Task: estimate the B3LYP-D4/C-PCM with no outer waters result for [Ni(C₆H₆NO₆)(H₂O)₂]− in water (octahedral, triplet, ligand bound by 1 amine N and 3 carboxyl O; ligand, in any protonation state: nitrilotriacetate).
Answer: shortest bond length from Ni to the ligand's carboxyl O 2.033 Å, longest bond length from Ni to the ligand's carboxyl O 2.068 Å, bond length from Ni to the ligand's amine N 2.091 Å, shortest bond length from Ni to water 2.108 Å and longest bond length from Ni to water 2.142 Å